B1 F1 S1 (P2₁/m); r²SCAN+rVV10; theoretical Eg^dir 3.365 eV